Calculated properties

1. cubic ZrAuIn (space group F-43m), zirconium monovacancy, in the growth that favours it most: r²SCAN with HSE06 band edges defect formation energy ΔH<sub>D</sub>,q (q = 0, E<sub>F</sub> = E<sub>V</sub>) 3.71 eV, defect formation energy ΔH<sub>D</sub>,q (q = -1, E<sub>F</sub> = E<sub>V</sub>) 3.89 eV, defect formation energy ΔH<sub>D</sub>,q (q = -3, E<sub>F</sub> = E<sub>V</sub>) 4.62 eV, defect formation energy ΔH<sub>D</sub>,q (q = -4, E<sub>F</sub> = E<sub>V</sub>) 5.39 eV
2. corundum (Al<sub>2</sub>O<sub>3</sub>), complex formed by a carbon atom occupying an aluminum lattice site and an aluminum monovacancy: hybrid DFT (HSE06) (remark: C_Al–v_Al(-3) may not be converged; v_Al can rearrange into a lower defect) binding energy of the complex for (C<sub>Al</sub>–V<sub>Al</sub>)[3−] formed from C<sub>Al</sub>[0] + V<sub>Al</sub>[3−] (positive = bound) 0.97 eV
3. perovskite SrHfS<sub>3</sub>, europium atom occupying a strontium lattice site, in the growth that favours it most: r²SCAN with HSE06 band edges midgap formation energy -0.02 eV
4. orthorhombic La<sub>2</sub>MgO<sub>4</sub> (space group Cmce), (010) face, top layer O, then La, from the bulk band edges: DFT (r2SCAN) E<sub>vac</sub> − E<sub>VBM</sub> 4.5 eV
5. orthorhombic BaSiN<sub>2</sub> (space group Cmce), antisite silicon on the nitrogen sublattice, site 8f at 0 0.1 0.42: r²SCAN with HSE06 band edges (remark: further charges may be stable) transition level ε(3+/+) measured from the VBM 0.98 eV, transition level ε(3+/+) measured down from the CBM 3.15 eV, transition level ε(+/0) measured from the VBM 0.99 eV, donor ionization energy (+/0) 3.13 eV, acceptor ionization energy (0/−) 2.09 eV, transition level ε(0/−) measured down from the CBM 2.03 eV
6. Ti2GeSi3 (space group C2221), dilute B solute on Si's site: DFT (r2SCAN) solution energy at the solubility limit 2.57 eV, solute-induced volume change -5.9 Å³ per solute atom
7. Rb2Li2SiO4 (space group P-1), Si vacancy: r²SCAN with HSE06 band edges (remark: further charges may be stable) no-phonon line energy for hole trapping by the defect in charge state -2 3.05 eV, reorganisation energy λ for hole capture by a centre of charge -2 1.08 eV, average phonon energy ⟨ħω⟩ for hole trapping at a defect of charge -2 45 meV, classical nonradiative hole-trapping barrier (defect charge -2 before capture) 0.91 eV, PL peak position for radiative hole capture by the -2 charge state 1.97 eV, FWHM at 300 K of the luminescence from hole capture by a centre of charge -2 0.62 eV
8. tetragonal Ag<sub>2</sub>MgGeS<sub>4</sub> (space group I-4), antisite silver on the magnesium sublattice, in the growth that favours it most: r²SCAN with HSE06 band edges (remark: further charges may be stable) midgap formation energy 0.10 eV
9. tetragonal HfTiPd<sub>2</sub>Cu<sub>2</sub>In<sub>2</sub> (space group P-4m2), (100) face, top layer HfPdCuIn, then TiPdCuIn: DFT (r2SCAN) vacuum work function 4.3 eV
10. Cu<sub>3</sub>AsS<sub>0.417</sub>Se<sub>3.583</sub> (space group I-42m), random solid solution: hybrid DFT (HSE06) calculated electronic band gap 0.0 eV
11. monoclinic C4H5AgN2 (space group P21/c), O atom occupying a N lattice site, 4e (0.34, 0.75, 0.36), μi from equilibrium with the host's decomposition phases: r²SCAN+rVV10 with HSE06 band edges (remark: further charges may be stable) midgap formation energy 3.41 eV
12. tetragonal YbFe<sub>2</sub>Ge<sub>2</sub> (space group I4/mmm): DFT (r2SCAN) cell volume per atom 17 Å³/atom
13. B-Nb<sub>2</sub>O<sub>5</sub> (space group C2/c), interstitial niobium: hybrid DFT (HSE06) (remark: further charges may be stable) FWHM at 300 K of the luminescence from hole capture by a centre of charge +4 0.70 eV
14. hexagonal SrBi<sub>2</sub>O<sub>6</sub> (space group P6<sub>3</sub>/mcm), (10-12) face, top layer O, then O and Bi, from the bulk band edges: DFT (r2SCAN) EA 5.8 eV
15. tetragonal KSn<sub>2</sub>Cl<sub>5</sub> (space group I4/mcm), (101) face, top layer half a plane of Cl, then Cl and Sn, from the bulk band edges: hybrid DFT (HSE06) EA 3.2 eV
16. orthorhombic SrCaSn (space group Pnma), antisite strontium on the calcium sublattice, in the growth that favours it most: r²SCAN with HSE06 band edges midgap formation energy 0.06 eV